According to r2SCAN+rVV10, ZnInSbTe (R3m) has a static dielectric constant of 13.4.

At the r2SCAN+rVV10 level, LiY3SiS7 (P63) shows a static dielectric constant of 15.7.

At the r2SCAN+rVV10 level, KAs4O6Br (P6/mmm) shows a static dielectric constant of 10.4.

According to r²SCAN, Cs2TeO3 (P321) has a static dielectric constant of 8.5.

According to r²SCAN, LiNbRhAl (F-43m) has a static dielectric constant of 39.0.

According to r²SCAN, KAlO2 (I-42d) has a static dielectric constant of 8.1.

According to r²SCAN, KGeIO6 (P312) has a static dielectric constant of 6.9.

According to r²SCAN, Cs2LiAsO4 (Cmc21) has a static dielectric constant of 7.8.

At the r2SCAN+rVV10 level, AgLaOS (P4/nmm) shows a static dielectric constant of 23.1.

At the r2SCAN+rVV10 level, CaMg2Bi2 (P63/mmc) shows a static dielectric constant of 17.6.

At the r2SCAN+rVV10 level, LiSiBO4 (I-4) shows a static dielectric constant of 5.8.

According to r²SCAN, SrAl2O4 (P21) has a static dielectric constant of 8.8.

At the r²SCAN level, NdPaO4 (I41/amd) shows a static dielectric constant of 25.3.

According to r²SCAN, Ti3O4(OH)4 (C2) has a static dielectric constant of 77.8.

According to PBEsol, ordered K0.5Na0.5N3 (P4/mcc) has a static dielectric constant of 8.1.

According to r2SCAN+rVV10, rhombohedral NaNbO3 (R3c) has a static dielectric constant of 42.0. In experiments on NaNbO3 (Pbcm), the static permittivity is 260 (298 K, at 1 kHz).

According to r2SCAN+rVV10, K4Li3Be3(BF4)F12 (P3) has a static dielectric constant of 4.4.

According to r²SCAN, KBr2Cl (P21/m) has a static dielectric constant of 31.7.

According to r²SCAN, LiBa2TcO6 (Fm-3m) has a static dielectric constant of 27.6.

According to HSE06, PbWO4 (P2/c) has a static dielectric constant of 23.8. Measurements on PbWO4 (I41/a) find a static permittivity of 21.4 (ceramic, microwave frequency).

At the r2SCAN+rVV10 level, Na2ZrBr6 (P-31m) shows a static dielectric constant of 5.8.

According to PBEsol, PbS (Cmcm) has a static dielectric constant of 169.2. Measurements on PbS (Fm-3m) find a static permittivity of 172 (300 K, low frequency).

According to r²SCAN, TlLaSe2 (R-3m) has a static dielectric constant of 21.2.

At the r2SCAN+rVV10 level, Pb2SnF6 (P2/c) shows a static dielectric constant of 27.5.

According to PBEsol, CsKLa2O4 (Pm) has a static dielectric constant of 20.1.

At the r²SCAN level, CuAsCl (P-3m1) shows a static dielectric constant of 8.6.

At the r2SCAN+rVV10 level, UB2O6 (C2) shows a static dielectric constant of 6.9.

At the r²SCAN level, Ca4MgSi2N6 (C2/m) shows a static dielectric constant of 22.7.

According to r²SCAN, Pb4B5P5O24 (R3) has a static dielectric constant of 6.2.

At the r²SCAN level, K2Zr(PO4)2 (P-3) shows a static dielectric constant of 7.6.

According to r2SCAN+rVV10, Ba5Ga2Se8 (Cmce) has a static dielectric constant of 15.0.

According to r²SCAN, CsIn(OH)4 (C2) has a static dielectric constant of 8.7.